r2SCAN+rVV10, from the elastic constants predicts that tetragonal Ag1 As2 Ga3 Se2 in P-4m2 has a polycrystalline P-wave velocity VP of 4.32 km/s, a transverse elastic wave velocity vt of the polycrystalline material of 2.22 km/s and a θD from the elastic constants Cij of 256 K.
HSE06 hybrid DFT predicts that CdInAsS in R3m has a valence band complexity factor Nv*K* from HSE06 of 1.6, a hole mass mh along the lowest-mass direction with the HSE06 hybrid functional of 0.18 m0, a maximum effective mass of holes over all directions with the HSE06 hybrid functional of 2.87 m0, a minimum vertical separation between the two highest valence bands near the VBM (HSE06) of 0.22 eV, an assured hole Fermi surface complexity factor (HSE06) of 1.6 and an assured m*_DOS,h (HSE06) of 0.36 m0.